DFT results

Formula & Case & Functional & Remark & Result \\
\hline
partially Cl-substituted Ge(110):H (one H per top Ge atom, 0.7 H nm⁻² exchanged for Cl) & reaction H(surface) + HCl(g) → Cl(surface) + H2(g), surface area of 1.36 nm² per cell & rev-vdW-DF2//r2SCAN+rVV10 & r2SCAN+rVV10 missed its lab check on metals & average reaction energy from zero to this coverage -0.77 eV \\
diamond(111), with one H on each top C atom, after adsorbing 1.1 HF per nm² & reaction HF(g) → HF(surface, split or whole), 0.88 nm² cell & r2SCAN+rVV10 & this method missed its lab check on metals; a rebuilt layer, which a real surface needn't reach; this coverage is unstable against its neighbours, or a lower structure was missed & average reaction energy from zero to this coverage 2.64 eV \\
GaN(0001) with a 3:4 F:top-layer Ga ratio, after substitution of 3.8 N nm⁻² by 3 F apiece & reaction N(surface) + 3/2 F2(g) → 3 F(surface) + 1/2 N2(g), surface area of 1.05 nm² per cell & r2SCAN+rVV10 & not checked against measurements; a rebuilt layer, which a real surface needn't reach; the polar slab has an unscreened field & average reaction energy from zero to this coverage -10.40 eV \\
initially unpassivated rhodium (100) surface with fluorine adsorbed to an areal density of 13.9 atoms/nm² & reaction F(g) → F(surface), surface area of 1.15 nm² per cell & r2SCAN+rVV10 & this method missed its lab check; its electronic state is in doubt & average reaction energy from zero to this coverage -3.65 eV \\
initially unpassivated ruthenium (10-10) surface with iodine adsorbed to an areal density of 1.1 atoms/nm² & reaction I(g) → I(surface), surface area of 0.92 nm² per cell & r2SCAN+rVV10 & this method missed its lab check; r2SCAN+rVV10's magnetism here may be an artefact & average reaction energy from zero to this coverage -3.63 eV \\
initially unpassivated GaAs(110) with oxygen adsorbed to an areal density of 13.3 atoms/nm² & reaction O(g) → O(surface), surface area of 1.35 nm² per cell & rev-vdW-DF2//r2SCAN+rVV10 & r2SCAN+rVV10 missed its lab check on metals; a rebuilt layer, which a real surface needn't reach & average reaction energy from zero to this coverage -5.53 eV \\
initially bare α-Al2O3(0001), after replacing 2.9 O per nm² by S & reaction O(surface) + H2S(g) → S(surface) + H2O(g), surface area of 1.37 nm² per cell & r2SCAN+rVV10 & not checked against measurements; a rebuilt layer, which a real surface needn't reach & average reaction energy from zero to this coverage 0.72 eV; interval-averaged reaction energy (coverage from 0.7/nm² to the current coverage) 0.36 eV \\
initially bare ZrN(100), after adsorbing 14.3 F per nm² & reaction HF(g) → F(surface) + 1/2 H2(g), 0.84 nm² cell & r2SCAN+rVV10 & not checked against measurements; a rebuilt layer, which a real surface needn't reach; the slab may be too thin & average reaction energy from zero to this coverage -1.95 eV \\